When TiVGe2 in Immm, No. 71 is calculated with PBE, the mass density is 6.596 g/cm³, the average distance from each atom to its closest neighbor is 2.577 Å, the a-axis lattice constant is 3.550 Å, the lattice parameter b is 4.605 Å, the lattice parameter c is 7.517 Å and the mean distance d_avg of the 12 nearest atoms from the V site is 2.821 Å. When GeZr2SiO8 in Cmm2, No. 35 is calculated with PBE, the mass density is 5.213 g/cm³, the average distance from each atom to its closest neighbor is 1.890 Å, the a-axis lattice constant is 6.507 Å, the lattice parameter b is 6.558 Å, the lattice parameter c is 6.138 Å and the mean distance d_avg of the 6 nearest atoms from the Ge site is 1.951 Å. We ran LDA on carbon dioxide in P42/mnm, No. 136 and found that its mass density is 2.992 g/cm³, its average distance from each atom to its closest neighbor is 1.454 Å, its a-axis lattice constant is 4.783 Å, its lattice parameter c is 2.135 Å and its mean distance d_avg of the 6 nearest atoms from the C site is 1.681 Å. Experiment gives CO2 (solid, Pa-3) a density of 1.562 g/cm³ (194.65 K, dry ice). When chalcopyrite magnesium silicon nitride is calculated with PBEsol, the mass density is 3.146 g/cm³, the average distance from each atom to its closest neighbor is 1.840 Å, the a-axis lattice constant is 4.609 Å, the lattice parameter c is 7.994 Å and the minimum distance from Mg to any other atom is 2.096 Å. When MgSiN2 (Pna21) is measured, the density is 3140 kg/m³ (ceramic, 300 K). We ran PBE on VZrSi2 in Pmmm, No. 47 and found that its mass density is 5.288 g/cm³, its average distance from each atom to its closest neighbor is 2.654 Å, its a-axis lattice constant is 3.636 Å, its lattice parameter b is 3.868 Å, its lattice parameter c is 4.429 Å and its mean distance d_avg of the 12 nearest atoms from the Zr site is 2.820 Å. When GaB2As2Sb in P3m1, No. 156 is calculated with LDA, the mass density is 5.691 g/cm³, the average distance from each atom to its closest neighbor is 2.184 Å, the a-axis lattice constant is 3.667 Å, the lattice parameter c is 9.092 Å and the mean distance d_avg of the 4 nearest atoms from the B site is 2.211 Å. When ScPb2BiS6 in Fm-3m is calculated with PBEsol, the mass density is 5.737 g/cm³, the average distance from each atom to its closest neighbor is 2.667 Å, the a-axis lattice constant is 9.988 Å and the mean distance d_avg of the 6 nearest atoms from the Bi site is 2.559 Å. When Pt4S3Se5 in P3m1, No. 156 (ordered P3m1 structure with 38% unlike-atom pairs) is calculated with r2SCAN+D3(BJ), the mass density is 8.782 g/cm³, the average distance from each atom to its closest neighbor is 2.459 Å, the a-axis lattice constant is 3.662 Å and the lattice parameter c is 20.70 Å. When Heusler Zn2CuAu in Fm-3m, No. 225 is calculated with PBE, the mass density is 11.04 g/cm³, the average distance from each atom to its closest neighbor is 2.674 Å, the a-axis lattice constant is 6.174 Å and the mean distance d_avg of the 8 nearest atoms from the Cu site is 2.674 Å. Measurements on it find a = 6.127 Å (β″, Heusler (Cu2MnAl type), alloy 25.22 Au, 24.72 Cu, 50.06 at.% Zn). We ran PBE on AuNaO in P4/mmm, No. 123 and found that its mass density is 7.942 g/cm³, its average distance from each atom to its closest neighbor is 2.188 Å and its a-axis lattice constant is 3.461 Å. We ran rVV10 on MoTaTe4 in P-6m2 and found that its mass density is 7.902 g/cm³, its average distance from each atom to its closest neighbor is 2.807 Å, its a-axis lattice constant is 3.676 Å, its lattice parameter c is 14.14 Å and its mean distance d_avg of the 6 nearest atoms from the Ta site is 2.830 Å. We ran PBEsol on CrTi4N3 in P63/mmc, No. 194 and found that its mass density is 5.506 g/cm³, its average distance from each atom to its closest neighbor is 2.157 Å, its a-axis lattice constant is 2.940 Å, its lattice parameter c is 23.00 Å and its mean distance d_avg of the 12 nearest atoms from the Cr site is 2.826 Å. When Ni3PtGe2Si2 in Pm, No. 6 is calculated with PBEsol, the mass density is 8.966 g/cm³, the average distance from each atom to its closest neighbor is 2.326 Å, the a-axis lattice constant is 5.315 Å, the lattice parameter b is 3.459 Å, the lattice parameter c is 5.769 Å and the interaxial angle β in the conventional cell is 90.41 °. We ran PBE+D3(BJ) on AgAsBr4 in C2/m and found that its mass density is 4.960 g/cm³, its average distance from each atom to its closest neighbor is 2.696 Å, its a-axis lattice constant is 12.48 Å, its lattice parameter b is 3.860 Å, its lattice parameter c is 7.090 Å and its interaxial angle β in the conventional cell is 99.98 °. We ran PBEsol on CaCl2 in Fm-3m and found that its mass density is 2.530 g/cm³, its average distance from each atom to its closest neighbor is 2.870 Å, its a-axis lattice constant is 6.629 Å and its mean distance d_avg of the 8 nearest atoms from the Ca site is 2.870 Å. As measured, CaCl2 (hydrophilite, Pnnm) has a density of 2.15 g/cm³. We ran PBEsol on strontium digallide in P6/mmm, No. 191 and found that its mass density is 5.017 g/cm³, its average distance from each atom to its closest neighbor is 2.794 Å, its a-axis lattice constant is 4.299 Å, its lattice parameter c is 4.695 Å and its mean distance d_avg of the 12 nearest atoms from the Sr site is 3.416 Å. Experiment gives it a = 4.345 Å (AlB2 type).